Within r²SCAN-D4/SMD//B3LYP-D4, the aqueous cleavage of the Si-Sb bond of SiH2(OH)-SbH2 (a cluster model of antimony-doped silicon) by water (helped by H3PO4) (direct reaction in 1 M etchant without forming an adduct, 3 extra explicit solvent waters) (remark: this method missed its lab check) is found to have a Gibbs energy barrier at 25 °C (largest rise from the reactants or any minimum reached first) of 68.0 kJ/mol and a log10 of the Eyring rate per bond in s⁻¹ (25 °C, 1 mol/L of etchant) of 0.9.

Within LC-ωPBE-D3(BJ)/SMD//B3LYP-D4, the aqueous cleavage of the Si-H bond of Si-H at a corner of a ten-atom cage cut from silicon and capped with H, as on a (111) face (a cluster model of silicon) by HF2⁻ with NH4⁺ (associative mechanism, not the lowest pathway located, 3 additional explicit waters, preformed etchant complex at 1 mol/L) (remark: this method missed its lab check) is found to have a Gibbs energy barrier at 25 °C (largest rise from the reactants or any minimum reached first) of 136.0 kJ/mol.

the aqueous oxidation of the Si-Si bond of Si(SiH3)(OH)2-SiH3 (a cluster model of silicon) by H2O2 (1 further explicit water, etchant at 1 mol/L, an alternative to the lowest path found, one-step oxidation) was studied in ωB97M-V/SMD//B3LYP-D4 (remark: this method missed its lab check), where its Gibbs energy barrier at 25 °C (largest rise from the reactants or any minimum reached first) equals 120.8 kJ/mol.

Within PBE0-D3(BJ)/SMD//B3LYP-D4, aqueous-phase scission of the gallium–nitrogen bond in GaF₂(H₂O)-NHGa(OH)₂(H₂O) (a molecular model for GaN) by HCl (route starting with metal binding of the new group, in 1 M pre-associated etchant with 3 extra explicit solvent waters) (remark: this method missed its lab check; the metal has fewer neighbors than in many solids, so may react far more easily than its film; the metal may hold too few waters; ωB97M-V's barriers on metals are below measured ones; forms with a further bridge, which can be much lower, were left out) is found to have a Gibbs energy barrier at 25 °C (largest rise from the reactants or any minimum reached first) of 73.1 kJ/mol and a log10 of the Eyring rate per bond in s⁻¹ (25 °C, 1 mol/L of preassociated etchant) of 0.0.

Within PBE0-D3(BJ)/SMD//B3LYP-D4, the aqueous cleavage of the Si-C bond of SiF3-CH2F (a cluster model of a low-k film, as made or after a plasma) by F⁻ (3 further explicit waters, etchant at 1 mol/L, associative path) (remark: this method missed its lab check) is found to have a Gibbs energy barrier at 25 °C (largest rise from the reactants or any minimum reached first) of 117.1 kJ/mol and a log10 of the Eyring rate per bond in s⁻¹ (25 °C, 1 mol/L of etchant) of -7.7.

Si–O bond cleavage in Si(OH)F₂-OH by H₃PO₄ with H₃O⁺ in aqueous solution (associative mechanism, 3 additional explicit waters, preformed etchant complex at 1 mol/L) was studied in ωB97M-V/SMD//B3LYP-D4 (remark: this method missed its lab check), where its Gibbs energy barrier at 25 °C (largest rise from the reactants or any minimum reached first) equals 45.4 kJ/mol and its log10 of the Eyring rate per bond in s⁻¹ (25 °C, 1 mol/L of preassociated etchant) equals 4.8.

Within r²SCAN-D4/SMD//B3LYP-D4, the aqueous cleavage of the Si-Si bond of Si(SiH3)2F-SiH3 (a cluster model of silicon) by acid hydrolysis with H3O⁺ (3 further explicit waters, etchant at 1 mol/L, an alternative to the lowest path found, direct path with no adduct) (remark: this method missed its lab check; probably too high, as the hydronium must stay beside the bond) is found to have a Gibbs energy barrier at 25 °C (largest rise from the reactants or any minimum reached first) of 162.3 kJ/mol.

Within PBE0-D3(BJ)/SMD//B3LYP-D4, Si-N bond breaking by H2O (H₃PO₄-assisted, aqueous, Si3N4 cluster model Si(NH₂)₃-NHSiH₃) (extra explicit waters: 3, etchant: 1 M, mechanism: associative, path: alternative to the lowest found) (remark: this method missed its lab check; ωB97M-V's Si-N barriers are far below those from measured etch rates) is found to have a Gibbs energy barrier at 25 °C (largest rise from the reactants or any minimum reached first) of 37.8 kJ/mol.

Within ωB97M-V/SMD//B3LYP-D4, the acidic hydrolysis of Ge(OH)₃-OSiH₃ (model cluster for the oxide of SiGe) at its Ge–O bond using H₃O⁺ in aqueous medium (explicit solvation by 2 further H2O, 1 mol dm⁻³ etchant, by an associative mechanism) (remark: this method missed its lab check; probably too high, as the hydronium must stay beside the bond) is found to have a Gibbs energy barrier at 25 °C (largest rise from the reactants or any minimum reached first) of 55.5 kJ/mol, a log10 of the Eyring rate per bond in s⁻¹ (25 °C, 1 mol/L of etchant) of 3.1 and a log10 of the second-order Eyring rate constant per bond in L mol⁻¹ s⁻¹ (25 °C, dilute limit) of 3.1.

Within LC-ωPBE-D3(BJ)/SMD//B3LYP-D4, the aqueous cleavage of the B-O bond of B(OH)2-OSi(OH)3 (a cluster model of borosilicate glass) by H3PO4 (1 further explicit water, etchant at 1 mol/L, associative path) (remark: this method missed its lab check) is found to have a Gibbs energy barrier at 25 °C (largest rise from the reactants or any minimum reached first) of 45.4 kJ/mol and a log10 of the Eyring rate per bond in s⁻¹ (25 °C, 1 mol/L of etchant) of 4.8.

Within r²SCAN-D4/SMD//B3LYP-D4, aqueous-phase scission of the aluminum–oxygen bond in Al(OH)F(H₂O)-OAl(OH)₂(H₂O) (a molecular model for Al₂O₃) by H₃PO₄ (3 additional explicit water molecules, 1 M etchant, pathway in which the metal first binds the incoming group) (remark: this method missed its lab check; the metal has fewer neighbors than in many solids, so may react far more easily than its film; the metal may hold too few waters; ωB97M-V's barriers on metals are below measured ones; forms with a further bridge, which can be much lower, were left out) is found to have a Gibbs energy barrier at 25 °C (largest rise from the reactants or any minimum reached first) of 56.7 kJ/mol and a log10 of the Eyring rate per bond in s⁻¹ (25 °C, 1 mol/L of etchant) of 2.9.

Within ωB97M-V/C-PCM//B3LYP-D4, the wet-chemical oxidation by aqueous AcOOH of the Si-C bond of Si(OH)₂F-CH₂SiH₃, a cluster representing SiC or SiCO (extra explicit H2O: 3, etchant: 1 mol/L, reaction type: multistep oxidation) (remark: this method missed its lab check; probably too high, as this functional overestimates saddles with a long O-O bond) is found to have a Gibbs energy barrier at 25 °C (largest rise from the reactants or any minimum reached first) of 157.6 kJ/mol and a log10 of the Eyring rate per bond in s⁻¹ (25 °C, 1 mol/L of etchant) of -14.8.

Within ωB97M-V/SMD//B3LYP-D4, the aqueous GeH₃-SiH₃ + NH₂O⁻ reaction (Ge–Si cleavage, SiGe cluster model) (direct reaction in 1 M etchant without forming an adduct, 3 extra explicit solvent waters) (remark: this method missed its lab check; ωB97M-V's barriers for Ge and SiGe are far above those from measured etch rates) is found to have a Gibbs energy barrier at 25 °C (largest rise from the reactants or any minimum reached first) of 119.7 kJ/mol, a log10 of the Eyring rate per bond in s⁻¹ (25 °C, 1 mol/L of etchant) of -8.2 and a log10 of the second-order Eyring rate constant per bond in L mol⁻¹ s⁻¹ (25 °C, dilute limit) of -8.2.

the oxidation by CH3C(O)OOH(aq) of the Si-C bond of the Si(OSiH₃)₂(OH)-CH₃ cluster, a model of low-k organosilicate (extra explicit H2O: 3, etchant: 1 mol/L, reaction type: multistep oxidation) was studied in ωB97M-V/SMD//B3LYP-D4 (remark: this method missed its lab check; probably too high, as this functional overestimates saddles with a long O-O bond), where its Gibbs energy barrier at 25 °C (largest rise from the reactants or any minimum reached first) equals 160.1 kJ/mol, its log10 of the Eyring rate per bond in s⁻¹ (25 °C, 1 mol/L of etchant) equals -15.3 and its log10 of the second-order Eyring rate constant per bond in L mol⁻¹ s⁻¹ (25 °C, dilute limit) equals -15.3.

Within r²SCAN-D4/SMD//B3LYP-D4, aqueous-phase scission of the tin–oxygen bond in SnF₃-OSn(OH)₃ (a molecular model for SnO₂) by HF (3 additional explicit water molecules, 1 M etchant, pathway in which the metal first binds the incoming group) (remark: this method missed its lab check; the metal has fewer neighbors than in many solids, so may react far more easily than its film; the metal may hold too few waters; ωB97M-V's barriers on metals are below measured ones; forms with a further bridge, which can be much lower, were left out) is found to have a Gibbs energy barrier at 25 °C (largest rise from the reactants or any minimum reached first) of 70.6 kJ/mol and a log10 of the Eyring rate per bond in s⁻¹ (25 °C, 1 mol/L of etchant) of 0.4.

the aqueous cleavage of the Si-Ge bond of Si(GeH3)(OH)2-GeH3 (a cluster model of SiGe) by water (1 further explicit water, in pure water, direct path with no adduct) was studied in LC-ωPBE-D3(BJ)/SMD//B3LYP-D4 (remark: this method missed its lab check; ωB97M-V's barriers for Ge and SiGe are far above those from measured etch rates), where its Gibbs energy barrier at 25 °C (largest rise from the reactants or any minimum reached first) equals 106.0 kJ/mol and its log10 of the Eyring rate per bond in s⁻¹ (25 °C, in pure water) equals -5.8.

the aqueous cleavage of the Si-N bond of Si(CH2SiH3)(OH)2-NHSiH3 (a cluster model of SiCN) by H2PO4⁻ (3 further explicit waters, etchant at 1 mol/L, associative path) was studied in LC-ωPBE-D3(BJ)/SMD//B3LYP-D4 (remark: this method missed its lab check; ωB97M-V's Si-N barriers are far below those from measured etch rates), where its Gibbs energy barrier at 25 °C (largest rise from the reactants or any minimum reached first) equals 60.9 kJ/mol and its log10 of the Eyring rate per bond in s⁻¹ (25 °C, 1 mol/L of etchant) equals 2.1.

Within LC-ωPBE-D3(BJ)/SMD//B3LYP-D4, Si-O scission by OH⁻(aq) in SiF₃-OTi(OH)₃ (Ti silicate cluster) (explicit solvation by 3 further H2O, 1 mol dm⁻³ etchant, by an associative mechanism) (remark: this method missed its lab check; the metal has fewer neighbors than in many solids, so may react far more easily than its film; the metal may hold too few waters; forms with a further bridge, which can be much lower, were left out) is found to have a Gibbs energy barrier at 25 °C (largest rise from the reactants or any minimum reached first) of 55.6 kJ/mol and a log10 of the Eyring rate per bond in s⁻¹ (25 °C, 1 mol/L of etchant) of 3.0.

H₂F₃⁻ attack on the phosphosilicate glass (PSG) model cluster Si(OH)₃-OPO(OH)₂ in water with rupture of the Si–O bond (extra explicit waters: 3, etchant: 1 M, mechanism: associative, path: alternative to the lowest found) was studied in PBE0-D3(BJ)/SMD//B3LYP-D4 (remark: this method missed its lab check), where its Gibbs energy barrier at 25 °C (largest rise from the reactants or any minimum reached first) equals 48.1 kJ/mol.

the cleavage of the Zr–O bond by aqueous F⁻ in the Zr(OH)₃-OZr(OH)₃ cluster model of ZrO₂ (4 additional explicit water molecules, 1 M etchant, pathway in which the metal first binds the incoming group) was studied in PBE0-D3(BJ)/SMD//B3LYP-D4 (remark: this method missed its lab check; the metal has fewer neighbors than in many solids, so may react far more easily than its film; the metal may hold too few waters; ωB97M-V's barriers on metals are below measured ones; forms with a further bridge, which can be much lower, were left out), where its Gibbs energy barrier at 25 °C (largest rise from the reactants or any minimum reached first) equals 51.1 kJ/mol and its log10 of the Eyring rate per bond in s⁻¹ (25 °C, 1 mol/L of etchant) equals 3.8.

H2O attack on the Si–Si bond of the silicon model cluster SiF₃–SiF₃ in aqueous solution (model with 3 extra explicit waters, reacting associatively in pure water) was studied in ωB97M-V/SMD//B3LYP-D4 (remark: this method missed its lab check), where its Gibbs energy barrier at 25 °C (largest rise from the reactants or any minimum reached first) equals 49.6 kJ/mol and its log10 of the Eyring rate per bond in s⁻¹ (25 °C, in pure water) equals 4.1.

the aqueous cleavage of the Si-O bond of SiF3-OSiH3 (a cluster model of SiO2) by NH3 (3 further explicit waters, etchant at 1 mol/L, associative path) was studied in PBE0-D3(BJ)/SMD//B3LYP-D4 (remark: this method missed its lab check; another of the molecules may react from a side branch more easily), where its Gibbs energy barrier at 25 °C (largest rise from the reactants or any minimum reached first) equals 42.6 kJ/mol and its log10 of the Eyring rate per bond in s⁻¹ (25 °C, 1 mol/L of etchant) equals 5.3.

Within PBE0-D3(BJ)/SMD//B3LYP-D4, Si nitride Si-N bond cleavage by OH⁻ (Si(NH₂)₂(OH)-NHSiH₃ cluster, aqueous phase) (extra explicit waters: 2, etchant: 1 M, mechanism: associative, path: alternative to the lowest found) (remark: this method missed its lab check; ωB97M-V's Si-N barriers are far below those from measured etch rates) is found to have a Gibbs energy barrier at 25 °C (largest rise from the reactants or any minimum reached first) of 67.7 kJ/mol.

the oxidation of the Si–Ge bond in the SiGe cluster model SiF₃-Ge(SiH₃)₃ by H₂O₂ in aqueous solution (extra explicit H2O: 3, etchant: 1 mol/L, reaction type: multistep oxidation) was studied in r²SCAN-D4/SMD//B3LYP-D4 (remark: this method missed its lab check; ωB97M-V's barriers for Ge and SiGe are far above those from measured etch rates), where its Gibbs energy barrier at 25 °C (largest rise from the reactants or any minimum reached first) equals 28.1 kJ/mol and its log10 of the Eyring rate per bond in s⁻¹ (25 °C, 1 mol/L of etchant) equals 7.9.